At the DFT (LDA) level, a thin (001)-oriented layer of MnTe2 (manganese ditelluride) (~8 Å thick, outermost Mn replaced by Cr) shows a work function of 5.1 eV.
According to DFT (r2SCAN), ordered PtAl1.5Ga0.5 (space group #224) (remark: doubtful) has a density of states within about 0.4 eV of the Fermi level of 0.319 states/eV per atom.
According to PBE+D3(BJ), an isolated sheet of BiSbTe3 (space group #10) (1-layer) has an electron affinity of 4.3 eV.
According to DFT (PBE), a neutral Zr-on-Ti antisite (site 1 of 2) in ZrTi4N5 (space group C2/m) (30-atom cell) has a density of states within about 0.4 eV of the Fermi level of 0.407 states/eV per atom.
At the DFT (PBEsol) level, In3Al6CN8 (space group #1) (closely spaced impurity pair) (remark: doubtful: the reference from which the result counts may be unsound) shows an interaction energy of the pair (negative for attraction) of -0.935 eV.
According to RPBE, the (100) surface plane of indium gallium arsenide (InGa2As3) (space group #44) (8.1 Å slab) has a calculated smallest direct gap of 1.191 eV.
At the DFT (PBE) level, InGaP2 (space group Pmc21) shows a lattice constant a of 4.032 Å, a lattice constant b of 7.017 Å, a lattice constant c of 6.649 Å, a density of 4.352 g/cm³, a mean distance to the nearest neighbour of 2.433 Å and a mean distance from P to its 4 nearest neighbours of 2.483 Å.
According to DFT (PBEsol), the P_C defect (site 4 of 5) in ordered Sn0.2Si0.8C (space group #160) (1 in every 20 substituted) has a lattice constant a of 3.206 Å, a lattice constant c of 39.52 Å, a mean distance from the doped site to its 4 nearest neighbours of 2.192 Å and a change in volume per atom of 2.852 %.
At the hybrid DFT (HSE06) level, scheelite zirconium orthogermanate shows a calculated smallest direct gap of 5.846 eV.
At the r2SCAN+SOC level, CdI2-type platinum(IV) selenide shows a density of states within about 0.2 eV of the Fermi level of 0.183 states/eV per atom.
According to rev-vdW-DF2, tin platinum selenide (Sn3PtSe8) (space group #164) has a lattice constant a of 3.847 Å and a lattice constant c of 23.10 Å.
Experimentally, TaC (Fm-3m) has a work function of 3.8 eV. According to DFT (PBE), the zinc-blende tantalum(IV) carbide(110) surface (5.1 Å slab) has a work function of 3.8 eV.